Relaxed structures from a DFT study of O on As's site at the As core of the perfect 60° dislocation in GaAs (F-43m)

They can include metastable forms and reference structures, such as a clean host or a free molecule. Learned potentials proposed many of the starting structures, and made any amorphous part.

The defect in the dipole's cell (As287Ga288O, net moment 1 μB), relaxed in r2SCAN:
576
Lattice="18.9511 -19.7375 -0.8986 22.6495 19.7375 0.508 0 0 16.0337" pbc="T T T"
As 24.82 -0.431 -0.232
As 23.021 -3.71 0.017
Ga 18.374 -2.91 0.049
Ga 25.327 -2.868 0.011
Ga 23.184 -6.173 0.144
As 16.136 -3.768 0.148
As 20.641 -16.856 0.209
Ga 23.016 -16.021 0.203
As 23.184 -13.556 0.232
Ga 25.547 -12.764 0.239
As 25.605 -10.275 0.223
Ga 20.925 -9.453 0.225
As 20.877 -6.993 0.172
As 27.961 -6.926 0.198
Ga 16.278 -6.21 0.248
As 30.345 -3.438 0.181
As 11.282 -0.62 0.227
Ga 16.118 -16.033 0.269
As 16.271 -13.577 0.331
Ga 18.573 -12.736 0.267
As 18.619 -10.279 0.272
Ga 27.954 -9.446 0.254
Ga 30.303 -5.992 0.27
Ga 14.064 -9.467 0.39
As 14.012 -7.039 0.397
As 11.784 -10.28 0.52
Ga 11.644 -3.012 0.453
Ga 32.884 -2.74 0.492
Ga 9.483 -6.36 0.632
As 7.171 -7.042 0.731
As 40.435 -0.436 0.665
As 33.516 -0.318 0.726
Ga 35.922 0.442 0.684
As 9.474 -3.976 0.763
As 36.46 2.87 0.838
Ga 5.181 -2.856 0.879
Ga 32.132 3.97 1.011
Ga 34.439 7.048 0.965
As 5.746 -0.442 1.062
Ga 8.174 0.327 1.054
Ga 1.201 0.444 1.053
As 8.834 2.733 1.107
As 32.127 6.362 1.066
As 29.894 3.118 1.16
Ga 11.395 3.364 1.163
As 11.327 5.948 1.2
Ga 27.559 7.081 1.249
Ga 29.816 10.286 1.169
Ga 13.645 6.905 1.309
As 13.657 9.428 1.264
As 27.523 9.502 1.264
Ga 16.002 10.258 1.342
As 16.067 12.748 1.35
Ga 25.334 13.59 1.345
As 16.258 2.819 1.445
Ga 25.443 3.741 1.41
As 18.403 6.141 1.403
As 25.31 6.188 1.353
Ga 20.709 6.975 1.403
As 20.669 9.437 1.376
Ga 22.973 10.278 1.354
As 23.031 12.736 1.383
Ga 18.426 13.55 1.396
As 25.514 16.043 1.423
As 23.205 2.857 1.5
Ga 18.556 3.677 1.489
As 18.629 16.015 1.458
Ga 21.001 16.863 1.47
As 14.497 -0.579 1.569
Ga 16.713 0.381 1.707
Ga 23.624 0.419 1.733
As 21.37 -0.448 1.757
As 28.272 -0.356 1.775
Ga 21.817 -2.885 2.001
Ga 30.276 0.895 2.041
As 19.548 -3.733 2.063
As 26.608 -3.654 2.057
Ga 14.968 -2.956 2.127
Ga 28.957 -2.766 2.117
Ga 19.529 -16.018 2.221
Ga 22.032 -12.731 2.236
As 22.09 -10.267 2.23
Ga 24.42 -9.451 2.218
As 24.39 -6.977 2.162
Ga 19.711 -6.184 2.178
Ga 26.718 -6.133 2.177
As 17.197 -16.88 2.259
As 19.703 -13.559 2.263
Ga 15.174 -12.723 2.348
As 29.122 -10.332 2.269
Ga 17.483 -9.463 2.288
As 17.429 -7.017 2.252
As 31.479 -6.892 2.303
As 15.194 -10.284 2.38
Ga 12.874 -6.264 2.427
Ga 33.858 -6.126 2.449
As 12.769 -3.851 2.419
Ga 10.636 -9.516 2.549
As 34.024 -3.642 2.503
As 10.616 -7.115 2.611
Ga 36.459 -2.865 2.569
As 36.982 -0.433 2.678
Ga 39.359 0.421 2.677
Ga 6.079 -6.204 2.76
Ga 8.463 -3.086 2.809
Ga 32.572 0.723 2.771
As 6.165 -3.772 2.863
Ga 35.456 3.788 2.863
As 35.534 6.214 2.947
As 2.296 -0.411 3.043
As 33.166 3.084 2.982
As 9.073 -0.724 3.096
Ga 4.679 0.439 3.067
As 5.21 2.868 3.095
Ga 7.657 3.622 3.11
As 7.759 6.111 3.141
Ga 30.99 7.118 3.095
As 12.678 2.709 3.25
Ga 28.758 3.909 3.18
As 28.711 6.318 3.238
Ga 10.146 6.869 3.185
As 30.963 9.522 3.153
Ga 12.488 10.316 3.245
As 14.879 6.116 3.34
Ga 26.395 10.31 3.284
As 26.43 12.746 3.333
Ga 13.136 0.257 3.377
As 26.593 2.914 3.422
Ga 15.001 3.633 3.401
As 21.884 6.158 3.412
Ga 17.207 6.963 3.392
Ga 24.162 7.007 3.363
As 17.182 9.438 3.357
As 24.115 9.457 3.35
Ga 19.511 10.261 3.38
As 19.577 12.726 3.398
Ga 21.906 13.565 3.397
Ga 24.445 16.894 3.444
As 19.771 2.854 3.518
Ga 22.044 3.703 3.492
As 22.109 16.024 3.462
As 17.931 -0.45 3.747
Ga 20.184 0.412 3.724
Ga 27.045 0.496 3.731
As 24.819 -0.432 3.785
As 23.027 -3.71 4.033
Ga 18.355 -2.885 4.034
Ga 25.332 -2.869 4.024
As 16.122 -3.766 4.144
As 20.643 -16.853 4.215
Ga 23.019 -16.022 4.202
As 23.184 -13.556 4.236
Ga 25.546 -12.762 4.24
As 25.604 -10.273 4.228
Ga 20.927 -9.455 4.237
As 20.881 -6.996 4.189
As 27.958 -6.918 4.202
Ga 23.187 -6.173 4.155
As 30.343 -3.436 4.19
Ga 16.118 -16.031 4.276
As 16.271 -13.575 4.337
Ga 18.574 -12.738 4.278
As 18.622 -10.283 4.287
Ga 27.95 -9.433 4.25
Ga 16.277 -6.206 4.258
Ga 30.304 -5.989 4.278
Ga 14.065 -9.478 4.405
As 14.014 -7.053 4.414
Ga 11.658 -3.017 4.434
As 11.163 -0.641 4.391
As 11.782 -10.286 4.528
Ga 32.884 -2.739 4.502
Ga 9.475 -6.362 4.643
As 7.165 -7.043 4.742
As 40.444 -0.434 4.67
As 33.514 -0.317 4.735
Ga 35.921 0.442 4.693
As 9.482 -3.975 4.769
As 36.46 2.869 4.846
Ga 5.18 -2.85 4.893
Ga 32.13 3.967 5.02
Ga 34.438 7.043 4.975
As 5.736 -0.436 5.082
Ga 1.215 0.445 5.054
Ga 8.159 0.355 5.075
As 8.823 2.762 5.125
As 32.125 6.359 5.075
As 29.892 3.114 5.169
Ga 11.353 3.467 5.21
As 11.313 6.012 5.223
Ga 29.813 10.284 5.18
Ga 13.65 6.93 5.315
Ga 27.559 7.081 5.26
As 13.659 9.447 5.271
As 27.521 9.502 5.274
Ga 25.446 3.742 5.422
As 18.407 6.151 5.41
As 25.311 6.188 5.365
Ga 20.714 6.982 5.411
As 20.673 9.443 5.385
Ga 16.006 10.271 5.352
Ga 22.977 10.282 5.363
As 23.034 12.739 5.392
As 16.069 12.758 5.36
Ga 18.43 13.556 5.405
Ga 25.337 13.593 5.354
As 25.514 16.045 5.435
As 14.487 -0.556 5.466
As 16.259 2.835 5.456
As 23.209 2.859 5.514
Ga 18.561 3.688 5.494
As 18.632 16.02 5.466
Ga 21.006 16.866 5.477
Ga 16.7 0.393 5.684
As 21.363 -0.442 5.777
As 28.267 -0.357 5.791
Ga 23.62 0.419 5.751
Ga 21.806 -2.881 6.008
As 19.53 -3.716 6.059
As 26.61 -3.657 6.071
Ga 14.946 -2.924 6.115
Ga 28.957 -2.766 6.129
Ga 30.272 0.893 6.058
Ga 19.532 -16.017 6.23
Ga 22.034 -12.733 6.245
As 22.091 -10.269 6.242
Ga 24.422 -9.452 6.228
As 24.391 -6.977 6.174
Ga 19.703 -6.173 6.184
Ga 26.719 -6.137 6.19
As 17.199 -16.878 6.267
As 19.703 -13.556 6.277
As 29.111 -10.292 6.275
Ga 17.482 -9.459 6.299
As 17.424 -7.013 6.264
As 31.481 -6.887 6.313
Ga 15.175 -12.728 6.358
As 15.197 -10.292 6.392
Ga 12.872 -6.258 6.435
As 12.756 -3.839 6.427
Ga 33.86 -6.123 6.461
As 34.026 -3.64 6.512
Ga 10.637 -9.518 6.556
As 10.616 -7.116 6.617
Ga 36.461 -2.864 6.578
As 36.985 -0.432 6.685
Ga 39.363 0.422 6.682
Ga 6.084 -6.194 6.77
Ga 8.491 -3.062 6.816
Ga 32.57 0.721 6.781
As 6.185 -3.756 6.872
Ga 35.457 3.786 6.871
As 33.166 3.082 6.991
As 35.535 6.211 6.956
As 9.078 -0.676 7.142
As 2.289 -0.411 7.055
Ga 4.666 0.443 7.082
As 5.195 2.872 7.104
Ga 7.629 3.634 7.12
As 7.749 6.123 7.149
Ga 30.99 7.116 7.104
Ga 28.758 3.907 7.19
As 28.711 6.316 7.248
Ga 10.116 6.934 7.184
As 30.963 9.52 7.161
Ga 13.257 0.298 7.323
As 12.661 2.743 7.253
As 14.878 6.135 7.346
Ga 12.49 10.324 7.256
Ga 26.396 10.313 7.295
As 26.434 12.752 7.343
As 26.593 2.912 7.434
Ga 14.984 3.659 7.397
As 21.88 6.157 7.422
Ga 17.21 6.969 7.399
Ga 24.16 7.007 7.373
As 17.183 9.443 7.366
As 24.115 9.458 7.36
Ga 19.512 10.262 7.389
As 19.578 12.728 7.407
Ga 21.906 13.565 7.406
As 19.761 2.855 7.527
Ga 22.037 3.701 7.502
As 22.107 16.024 7.472
Ga 24.441 16.894 7.454
Ga 20.148 0.409 7.739
Ga 27.035 0.494 7.745
As 17.881 -0.444 7.761
As 24.806 -0.434 7.803
As 23.017 -3.708 8.041
Ga 18.343 -2.876 8.038
Ga 25.325 -2.87 8.033
As 16.107 -3.744 8.141
As 20.641 -16.856 8.225
Ga 23.016 -16.02 8.217
As 23.185 -13.556 8.248
As 25.605 -10.273 8.241
Ga 20.925 -9.452 8.245
As 20.873 -6.992 8.195
As 27.961 -6.92 8.219
Ga 23.182 -6.172 8.165
As 30.346 -3.437 8.2
Ga 16.12 -16.031 8.286
As 16.272 -13.575 8.349
Ga 25.546 -12.76 8.255
Ga 18.572 -12.729 8.292
As 18.615 -10.269 8.305
Ga 27.951 -9.436 8.276
Ga 16.27 -6.187 8.266
Ga 30.305 -5.989 8.29
As 11.289 -0.634 8.319
Ga 14.066 -9.478 8.411
As 14.015 -7.053 8.419
As 11.784 -10.287 8.535
Ga 11.669 -3.049 8.475
Ga 32.886 -2.739 8.511
Ga 9.479 -6.359 8.647
As 40.438 -0.436 8.679
As 33.517 -0.317 8.743
Ga 35.924 0.443 8.701
As 7.167 -7.041 8.75
As 9.478 -3.968 8.782
Ga 5.184 -2.85 8.901
As 36.461 2.871 8.855
Ga 32.132 3.967 9.028
Ga 34.44 7.043 8.982
As 5.732 -0.43 9.094
Ga 1.205 0.444 9.063
Ga 8.146 0.362 9.123
As 8.798 2.778 9.13
As 32.127 6.359 9.083
As 29.895 3.115 9.177
Ga 11.291 3.578 9.164
As 11.285 6.078 9.203
Ga 29.814 10.285 9.188
Ga 13.646 6.924 9.328
Ga 27.556 7.079 9.269
As 13.658 9.443 9.285
As 27.521 9.5 9.283
Ga 25.439 3.737 9.433
As 18.397 6.145 9.421
As 25.307 6.184 9.375
Ga 20.706 6.975 9.421
As 20.668 9.436 9.395
Ga 16.003 10.263 9.365
Ga 22.972 10.278 9.372
As 23.032 12.736 9.401
As 16.068 12.752 9.371
Ga 18.428 13.551 9.416
Ga 25.335 13.592 9.364
As 25.516 16.046 9.442
As 14.421 -0.531 9.52
As 16.238 2.842 9.452
As 23.199 2.854 9.524
Ga 18.548 3.684 9.502
As 18.63 16.017 9.476
Ga 21.002 16.863 9.486
Ga 16.647 0.415 9.709
As 21.32 -0.446 9.8
As 28.273 -0.358 9.794
Ga 23.589 0.414 9.766
Ga 21.796 -2.881 10.016
As 19.52 -3.719 10.06
As 26.608 -3.657 10.078
Ga 14.929 -2.9 10.113
Ga 28.957 -2.768 10.136
Ga 30.277 0.893 10.059
Ga 19.531 -16.02 10.238
As 22.091 -10.268 10.248
Ga 24.422 -9.453 10.239
As 24.391 -6.978 10.181
Ga 19.697 -6.172 10.192
Ga 26.719 -6.136 10.2
As 17.199 -16.88 10.276
As 19.705 -13.561 10.282
Ga 22.034 -12.732 10.255
As 29.116 -10.319 10.3
Ga 17.471 -9.43 10.317
As 17.404 -6.971 10.292
As 31.48 -6.891 10.323
Ga 15.176 -12.722 10.369
As 15.195 -10.283 10.404
Ga 12.875 -6.273 10.443
Ga 33.858 -6.126 10.47
As 12.769 -3.857 10.451
As 34.025 -3.643 10.521
Ga 10.638 -9.519 10.561
As 10.617 -7.118 10.622
Ga 36.459 -2.865 10.586
Ga 12.428 0.32 10.599
As 36.983 -0.433 10.695
Ga 39.36 0.42 10.692
Ga 6.073 -6.213 10.781
Ga 8.455 -3.11 10.836
Ga 32.573 0.723 10.789
As 6.155 -3.781 10.884
Ga 35.458 3.789 10.881
As 33.167 3.084 11
As 35.536 6.216 10.966
As 2.279 -0.414 11.062
Ga 4.651 0.444 11.091
As 12.527 2.745 11.138
As 5.195 2.87 11.117
Ga 7.631 3.637 11.14
Ga 30.991 7.117 11.111
As 9 -0.74 11.163
Ga 28.76 3.908 11.197
As 7.75 6.121 11.167
Ga 10.129 6.892 11.233
As 30.965 9.521 11.169
As 28.712 6.317 11.255
Ga 12.488 10.317 11.27
Ga 26.389 10.303 11.304
As 26.595 2.912 11.44
Ga 14.917 3.551 11.397
As 14.842 6.06 11.361
As 21.869 6.141 11.43
Ga 17.176 6.92 11.414
Ga 24.151 6.996 11.383
As 17.167 9.407 11.377
As 24.107 9.447 11.369
Ga 19.497 10.241 11.4
As 19.57 12.711 11.416
As 26.424 12.739 11.352
Ga 21.898 13.555 11.415
As 19.742 2.835 11.533
Ga 22.024 3.686 11.514
As 22.103 16.017 11.479
Ga 24.436 16.889 11.46
Ga 27.043 0.494 11.745
As 17.788 -0.471 11.796
As 24.816 -0.435 11.798
Ga 20.085 0.394 11.77
As 23.018 -3.711 12.044
Ga 18.337 -2.887 12.037
Ga 25.325 -2.872 12.039
As 20.641 -16.857 12.234
Ga 23.015 -16.021 12.229
As 20.876 -6.992 12.199
As 27.96 -6.923 12.227
Ga 23.184 -6.173 12.17
As 16.064 -3.647 12.194
As 30.345 -3.438 12.208
Ga 16.119 -16.033 12.294
As 23.184 -13.557 12.258
Ga 25.546 -12.762 12.27
Ga 18.574 -12.736 12.293
As 18.62 -10.278 12.3
As 25.605 -10.275 12.252
Ga 20.926 -9.452 12.252
Ga 27.952 -9.441 12.287
Ga 16.242 -6.123 12.3
Ga 30.304 -5.992 12.298
As 16.272 -13.577 12.356
Ga 14.069 -9.471 12.426
As 14.013 -7.041 12.435
Ga 11.657 -2.974 12.443
As 11.133 -0.59 12.372
As 11.785 -10.276 12.545
Ga 32.884 -2.74 12.519
Ga 9.489 -6.366 12.658
As 40.437 -0.437 12.688
Ga 35.922 0.443 12.71
As 7.174 -7.042 12.759
As 9.502 -3.981 12.785
As 33.515 -0.318 12.752
Ga 5.164 -2.861 12.913
As 36.461 2.87 12.863
Ga 32.133 3.971 13.037
Ga 34.441 7.051 12.993
As 5.689 -0.439 13.108
Ga 8.087 0.347 13.127
Ga 1.204 0.444 13.074
As 8.789 2.741 13.148
As 32.129 6.364 13.092
As 29.896 3.119 13.186
Ga 11.325 3.388 13.222
As 11.307 5.96 13.245
Ga 29.818 10.285 13.197
Ga 13.636 6.898 13.338
Ga 27.559 7.08 13.276
As 13.653 9.423 13.29
As 27.524 9.501 13.291
Ga 25.444 3.739 13.438
As 18.357 6.061 13.428
As 25.311 6.185 13.381
Ga 20.672 6.928 13.428
As 20.649 9.402 13.402
Ga 15.998 10.254 13.369
Ga 22.956 10.257 13.379
As 16.065 12.745 13.377
As 23.021 12.72 13.409
Ga 18.424 13.548 13.422
Ga 25.324 13.581 13.372
As 16.137 2.659 13.475
As 23.206 2.854 13.528
Ga 18.475 3.569 13.508
As 18.629 16.014 13.483
As 25.5 16.035 13.452
Ga 21.001 16.862 13.494
As 21.352 -0.451 13.779
As 28.275 -0.357 13.799
Ga 16.501 0.176 13.825
Ga 23.612 0.416 13.755
Ga 21.798 -2.89 14.02
As 19.521 -3.72 14.067
As 26.609 -3.657 14.084
Ga 28.957 -2.767 14.143
Ga 30.277 0.896 14.068
Ga 19.531 -16.02 14.247
Ga 24.421 -9.452 14.246
As 24.391 -6.978 14.188
Ga 19.703 -6.173 14.196
Ga 26.719 -6.136 14.207
Ga 15 -2.747 14.245
O 14.848 -0.785 14.206
As 17.198 -16.88 14.285
As 19.704 -13.56 14.289
Ga 22.033 -12.732 14.264
As 22.091 -10.268 14.256
As 29.119 -10.335 14.303
Ga 17.479 -9.453 14.307
As 17.419 -7.002 14.267
As 31.479 -6.897 14.33
Ga 15.176 -12.727 14.376
As 15.197 -10.29 14.41
Ga 12.912 -6.176 14.443
As 12.803 -3.725 14.443
Ga 33.857 -6.129 14.476
As 34.024 -3.645 14.528
Ga 10.658 -9.485 14.574
As 10.654 -7.073 14.636
Ga 36.459 -2.867 14.594
As 36.983 -0.434 14.703
Ga 39.36 0.42 14.701
Ga 6.078 -6.207 14.785
Ga 8.475 -3.096 14.822
Ga 32.572 0.723 14.798
As 6.172 -3.774 14.884
Ga 35.457 3.788 14.888
As 33.167 3.084 15.008
As 35.535 6.214 14.973
As 9.101 -0.736 15.104
As 2.272 -0.414 15.077
Ga 4.643 0.442 15.113
As 5.195 2.867 15.129
Ga 31.001 7.132 15.12
As 12.735 2.56 15.21
Ga 7.637 3.623 15.155
Ga 28.763 3.916 15.205
As 7.754 6.11 15.175
Ga 10.141 6.869 15.232
As 30.981 9.54 15.178
Ga 13.45 0.018 15.336
As 28.72 6.326 15.263
Ga 12.487 10.309 15.274
Ga 26.39 10.306 15.309
As 26.599 2.917 15.447
Ga 14.973 3.613 15.424
As 14.871 6.095 15.363
As 21.871 6.146 15.436
Ga 17.198 6.939 15.415
Ga 24.153 7 15.386
As 17.177 9.419 15.38
As 24.109 9.45 15.375
Ga 19.503 10.248 15.404
As 19.572 12.716 15.422
As 26.428 12.743 15.358
Ga 21.899 13.557 15.422
As 19.749 2.834 15.539
Ga 22.027 3.691 15.511
As 22.101 16.018 15.488
Ga 24.433 16.889 15.472
Ga 20.166 0.4 15.745
As 17.916 -0.49 15.797
Ga 27.046 0.498 15.751
